First-principles data

When the In_Sn defect in MgGa2SnN4 (I-42m) (1 out of 4) is calculated with DFT (PBEsol) (remark: doubtful), the net spin moment of the cell is 0.355 μB and the largest spin moment on one atom is 0.060 μB.
When Sr2Ni2As2N (010) (C2/m) (slab thickness = 9.9 Å) is calculated with r2SCAN meta-GGA, the density of states within about 0.2 eV of the Fermi level is 0.552 states/eV per atom.